Computed values

Q: What does GGA-PBEsol give for Ca2PN3 in Cmce?
A: The formation energy is -1.26 eV atom⁻¹.

Q: What does PET-OMat-S (machine-learned potential) give for CaMn2C2 in Fddd?
A: The formation energy is -0.18 eV atom⁻¹.

Q: What does SevenNet-0 (machine-learned potential) give for Zn2CdS3 in Cmc21?
A: The formation energy is -0.75 eV atom⁻¹.

Q: What does r²SCAN give for a freestanding sheet of Pt3S2Se4?
A: The formation energy is -0.44 eV atom⁻¹.

Q: What does r²SCAN give for NaLi2Lu3Rh3Sb3 in Imm2?
A: The formation energy is -0.81 eV atom⁻¹.

Task: estimate the HSE result for Na3LiBe4Sb4 in I4mm.
Answer: formation energy -0.23 eV atom⁻¹

Q: What does SCAN give for In7P4As3 in Cm (remark: doubtful: it includes the strain energy of another functional's geometry)?
A: The formation energy is -0.32 eV atom⁻¹.

Task: estimate the optB88-vdW result for HfZr3S6 in C2/m (remark: doubtful: it includes the strain energy of another functional's geometry).
Answer: formation energy -1.89 eV atom⁻¹